DFT results

Crystal	Symmetry	Theory	Remark	Conduction-band effective mass [mₑ]
TaNb2S6H3	Cm, monoclinic	rVV10	doubtful	0.66
Cu3Sc2AlO6	C2/m, monoclinic	GGA-PBEsol	doubtful	0.98